{"formula": "V2HfTa2C5", "sg": "Immm", "xc": "PET-OMAD-S (machine-learned potential)", "shear modulus (Hill average) [GPa]": 168.2, "Young's modulus (Hill average) [GPa]": 420.4, "Poisson's ratio (Hill average)": 0.250, "longitudinal speed of sound in a polycrystal [km/s]": 6.690, "transverse speed of sound in a polycrystal [km/s]": 3.864, "elastic Debye temperature [K]": 586.0}
{"formula": "cubic potassium hexafluorochromate(IV)", "sg": "Fm-3m, No. 225", "xc": "DFT-PBEsol", "remark": "doubtful", "density of states within about 0.4 eV of the Fermi level [states/eV per atom]": 0.423, "spin polarisation near the Fermi level [%]": 100}
{"formula": "rhombohedral LuTlAsCl", "sg": "R3m, No. 160", "xc": "PBE+D3(BJ)", "formation energy [eV per atom]": -1.2}
{"formula": "trigonal ordered Hg₀.₅Zn₀.₅S", "sg": "P3m1, No. 156", "case": "P atom occupying a S lattice site (site 2 of 6), substituted fraction x = 1/18", "xc": "DFT-PBE", "lattice constant a [Å]": 4.021, "lattice constant c [Å]": 20.06, "mean distance from the doped site to its 4 nearest neighbours [Å]": 2.422, "change in volume per atom [%]": -0.097}